{"compound": "low-density amorphous InGaZnO4 (5.24 g/cm³)", "system": "O atom (neighbours Ga at 1.83 Å (which has 4 O), In at 2.05 Å (5 O), In at 2.18 Å (6 O)), defect-free, quenched sample 4, 1 eV broadening, energy scale calibrated to ZnO's measured peak", "method": "r²SCAN with half a core hole", "remark": "such values missed their lab check; a learned potential made the glass", "O K-edge onset energy (σ = 0.25 Mb) [eV]": 532.01, "center of gravity of the O K-edge absorption from 528 to 548 eV [eV]": 538.47, "O K-edge XAS peak position (1st of 3 peaks) [eV]": 536.4, "absorption peak position E_peak at the O K edge (peak 2 of 3) [eV]": 538.5, "O K-edge absorption peak energy (3rd of 3 peaks) [eV]": 544.5}